DFT results

crystal & case & theory & remark & result \\
\hline
clean α-Al$_{2}$O$_{3}$(0001) surface & etch step CH3Cl(g) → CH3 (on 1 O) + Cl (on 1 Al) (CH3Cl breaking its C-Cl bond), lateral cell area of 1.37 nm² & transition-state theory on rev-vdW-DF2//r2SCAN+rVV10 & not checked against measurements & log10 of the rate per vacant site in s⁻¹ for barrier crossing from the gas phase, 1 Torr and 250 °C -1.7; log10 of the rate per vacant site in s⁻¹ for barrier crossing from the gas phase, 1 Torr and 600 °C -0.4; log10 of the surface reaction rate constant in s⁻¹ at 25 °C, from the adsorbed state -6.2; log10 of the surface reaction rate constant in s⁻¹ at 250 °C, from the adsorbed state 1.5; log10 of the surface reaction rate constant in s⁻¹ at 600 °C, from the adsorbed state 5.7 \\
α-cristobalite SiO2(101) with 4.9 single silanols per nm² & etch step (*CH2)2(*O)SiF + CH3F(g) → (*CH2)(*O)SiF2 + *CH2(CH3) (CH3F breaking the Si-C back bond; CH2 in place of two of the site's O neighbours), 1.63 nm² cell & transition-state theory on r2SCAN+rVV10 & this method missed its lab check on barriers & log10 of the rate per vacant site in s⁻¹ for barrier crossing from the gas phase, 1 Torr and 25 °C -48.5; log10 of the rate per vacant site in s⁻¹ for barrier crossing from the gas phase, 1 Torr and 250 °C -26.9; log10 of the rate per vacant site in s⁻¹ for barrier crossing from the gas phase, 1 Torr and 600 °C -15.2; log10 of the surface reaction rate constant in s⁻¹ at 25 °C, from the adsorbed state -45.2; log10 of the surface reaction rate constant in s⁻¹ at 250 °C, from the adsorbed state -20.9; log10 of the surface reaction rate constant in s⁻¹ at 600 °C, from the adsorbed state -7.9 \\
otherwise hydrogen-terminated 4H-SiC(0001) surface with steps one bilayer high & reaction C2H4(g) → C2H4* (addition to dangling bonds; one C atom bonds to each site) at an atom of a step's edge and the lower terrace's nearest (bare C and bare Si), 2.62 nm² slab cell & transition-state theory on rev-vdW-DF2//r2SCAN+rVV10 & r2SCAN+rVV10 missed its lab check on barriers & log₁₀ of the rate of crossing the barrier from the gas, per free site, in s⁻¹, at p = 1 Torr and T = 1100 °C 3.1; log₁₀ of the rate of crossing the barrier from the gas, per free site, in s⁻¹, at p = 1 Torr and T = 1350 °C 3.2; log₁₀ of the rate of crossing the barrier from the gas, per free site, in s⁻¹, at p = 1 Torr and T = 1600 °C 3.3 \\
slab of Si(111) whose top-layer atoms are each capped with one H & etch step (*Si)GeH(OH)2 + HCl(g) → *SiH + GeHCl(OH)2(g) (HCl breaking the last Ge-Si back bond), periodic slab with a lateral area of 1.15 nm² & transition-state theory on HSE06-D3(BJ)//r2SCAN+rVV10 with a ωB97M-V cluster correction & r2SCAN+rVV10 missed its lab check on barriers & base-10 logarithm of the reaction rate in s⁻¹ per unoccupied site, starting from the gaseous reactant at 1 Torr and 25 °C -22.2; base-10 logarithm of the reaction rate in s⁻¹ per unoccupied site, starting from the gaseous reactant at 1 Torr and 250 °C -11.8; base-10 logarithm of the reaction rate in s⁻¹ per unoccupied site, starting from the gaseous reactant at 1 Torr and 600 °C -6.1; log10 k (k in s⁻¹, reaction from the adsorbed state, 25 °C) -17.1; log10 k (k in s⁻¹, reaction from the adsorbed state, 250 °C) -4.5; log10 k (k in s⁻¹, reaction from the adsorbed state, 600 °C) 2.2 \\
amorphous form of AlF$_{3}$ & ligand transfer F* + HCl → Cl* + HF, which hands Cl to a top Al atom (originally bonded to 5 F), lateral cell area of 1.39 nm² & transition-state theory on RPBE//r2SCAN+rVV10 & r2SCAN+rVV10 missed its lab check on barriers; a higher saddle may lie on the way; one site of one small amorphous model; the barrier may be largely the molecule's release from another site; the products lie above the transition state & log10 of the rate per vacant site in s⁻¹ for barrier crossing from the gas phase, 1 Torr and 150 °C -3.9; log10 of the rate per vacant site in s⁻¹ for barrier crossing from the gas phase, 1 Torr and 250 °C -2.6; log10 of the rate per vacant site in s⁻¹ for barrier crossing from the gas phase, 1 Torr and 350 °C -1.8; log10 of the surface reaction rate constant in s⁻¹ at 150 °C, from the adsorbed state 4.5; log10 of the surface reaction rate constant in s⁻¹ at 250 °C, from the adsorbed state 6.1 \\
otherwise H-covered Si0.5Ge0.5(001)-2×1, strained to the lattice of Si (−2.0%) & reaction Si2H6(g) → SiH3* + SiH3* (dissociative adsorption) at the two atoms of one dimer (bare Si and bare Si), 2.36 nm² cell & transition-state theory on RPBE//r2SCAN+rVV10 & r2SCAN+rVV10 missed its lab check on barriers; a lower path may exist; one random arrangement of the alloy & log₁₀ of the rate of crossing the barrier from the gas, per free site, in s⁻¹, at p = 1 Torr and T = 400 °C -4.9; log₁₀ of the rate of crossing the barrier from the gas, per free site, in s⁻¹, at p = 1 Torr and T = 600 °C -3.4; log₁₀ of the rate of crossing the barrier from the gas, per free site, in s⁻¹, at p = 1 Torr and T = 800 °C -2.4; log₁₀ of the rate of crossing the barrier from the gas, per free site, in s⁻¹, at p = 1 Torr and T = 1000 °C -1.7 \\
β-Si3N4(0001) with 6.0 NH2 and 6.0 NH per nm² & etch step (*N)2(*NH)Si(NH2) + H2O(g) → (*N)2Si(NH2)(OH)···*NH2 (H2O adding across the Si-N back bond (to *NH)), 1.50 nm² cell & transition-state theory on r2SCAN+rVV10 & this method missed its lab check on barriers & log10 of the rate per vacant site in s⁻¹ for barrier crossing from the gas phase, 1 Torr and 25 °C -22.3; log10 of the rate per vacant site in s⁻¹ for barrier crossing from the gas phase, 1 Torr and 250 °C -12.0; log10 of the rate per vacant site in s⁻¹ for barrier crossing from the gas phase, 1 Torr and 600 °C -6.4; log10 of the surface reaction rate constant in s⁻¹ at 25 °C, from the adsorbed state -18.7; log10 of the surface reaction rate constant in s⁻¹ at 250 °C, from the adsorbed state -5.6; log10 of the surface reaction rate constant in s⁻¹ at 600 °C, from the adsorbed state 1.3 \\
otherwise H-passivated Ge(110) surface & reaction GeCl4(g) → GeCl3* + Cl* (dissociative adsorption) at two bonded surface atoms (bare Ge and bare Ge), 1.36 nm² slab cell & transition-state theory on HSE06-D3(BJ)//r2SCAN+rVV10 & r2SCAN+rVV10 missed its lab check on barriers & log₁₀ of the rate of crossing the barrier from the gas, per free site, in s⁻¹, at p = 1 Torr and T = 300 °C 3.0; log₁₀ of the rate of crossing the barrier from the gas, per free site, in s⁻¹, at p = 1 Torr and T = 400 °C 2.8; log₁₀ of the rate of crossing the barrier from the gas, per free site, in s⁻¹, at p = 1 Torr and T = 500 °C 2.6; log10 of the surface reaction rate constant in s⁻¹, starting from the adsorbed state, at 300 °C 9.6; log10 of the surface reaction rate constant in s⁻¹, starting from the adsorbed state, at 400 °C 10.0; log10 of the surface reaction rate constant in s⁻¹, starting from the adsorbed state, at 500 °C 10.3 \\